Simulation summary

When the reaction N-H* + Hf(MeCp)2Me(OMe) → N-Hf(MeCp)2Me* + MeOH (Hf(MeCp)2Me(OMe) = methoxo(methyl)bis(methylcyclopentadienyl)hafnium) on NH2-terminated α-cristobalite SiO2(101) (4.9 NH2/nm²) (A = 1.63 nm² per cell) is calculated with HSE06-D3(BJ)//r²SCAN+rVV10 (remark: not checked against measurements; the slab has a lower form; the surface is metastable, as it has a lower form), the reaction energy from the separated reactants to the separated products is 0.03 eV. We ran transition-state theory on r²SCAN+rVV10 on the reaction Hf(NMe2)4 → HfC8H24N4(H)* (in which the surface's O-H bond parts, with what it took from the surface in brackets; Hf(NMe2)4 = tetrakis(dimethylamido)hafnium) at a full inhibitor layer of 1-octanethiol (bound by OctSH + OH* → C8H17S* + H2O; 4.2 per nm²) on a-HfO2 with a surface OH coverage of 6.7 per nm² (1.19 nm² surface unit cell, gas-phase pressure of 10 Pa) (remark: not checked against measurements; from a constrained structure, not a true saddle; one patch of a glass that a learned potential made; the final products' energy is unknown; with estimated vibrations) and found that its log₁₀ of the net reaction rate per surface site (s⁻¹) at 150 °C, side reactions ignored is -43.1, its log₁₀ of the net reaction rate per surface site (s⁻¹) at 250 °C, side reactions ignored is -35.9 and its log₁₀ of the net reaction rate per surface site (s⁻¹) at 350 °C, side reactions ignored is -31.0. When the reaction Ru(EtCp)2 → C14H17Ru* + H* (by C-H scission; Ru(EtCp)2 = bis(ethylcyclopentadienyl)ruthenium) at a full inhibitor layer of butanethiol (bound by BuSH → C4H9S* + ½ H2; 5.9 per nm²) on bare Cu(100) (1.01 nm² cell, gas at 10 Pa) is calculated with transition-state theory on optB88-vdW//r²SCAN+rVV10 (remark: not checked against measurements; a surface atom is drawn up, over an unknown barrier; from a constrained structure, not a true saddle; its electronic state is in doubt; with estimated vibrations), the log10 of the reaction probability at 250 °C is -36.1. When the reaction [C2H5S2]* + MoCl5 → Cl* + [C2H5S2]MoCl4* at a full inhibitor layer of 1,2-ethanedithiol (bound by ethanedithiol → C2H5S2* + ½ H2; 3.4 per nm²), less one molecule per cell, on TiN (100), bare (1.78 nm² surface unit cell, gas-phase pressure of 10 Pa) is calculated with transition-state theory on rev-vdW-DF2//r²SCAN+rVV10 (remark: not checked against measurements; from a constrained structure, not a true saddle; no saddle was found; the reference layer relaxed to a lower form; with estimated vibrations), the log10 of forward reaction events per site per second at 400 °C, disregarding the reverse reaction is 4.1. We ran transition-state theory on optB88-vdW//r²SCAN+rVV10 on the reaction Ru(tmm)(CO)3 → C7H5O3Ru* + H* (by C-H scission; Ru(tmm)(CO)3 = tricarbonyl(trimethylenemethane)ruthenium) at a full inhibitor layer of butylphosphonic acid (bound by BuPO3H2 → PC4H10O3* + ½ H2; 5.7 per nm²), less one molecule per cell, on clean Ru(0001) surface (1.57 nm² surface unit cell, gas-phase pressure of 10 Pa) (remark: not checked against measurements; assumes that the H is carried off; the reference layer relaxed to a lower form; the top may be a constrained point on the way into the layer; with estimated vibrations) and found that its log₁₀ of the net reaction rate per surface site (s⁻¹) at 150 °C, side reactions ignored is -20.6. We ran optB88-vdW//r²SCAN+rVV10 on the reaction Mo(CO)6 → Mo(CO)5* + CO* at a full inhibitor layer of (dimethylamino)dimethyl(octyl)silane (bound by SiMe2(nOct)(NMe2) → SiC11H26N* + CH3*; 1.3 per nm²) on clean W(110) surface (A = 1.48 nm² per cell) (remark: not checked against measurements; the inhibitors move aside, over an unknown barrier) and found that its E(adsorbed products) − E(separated reactants) is -2.86 eV.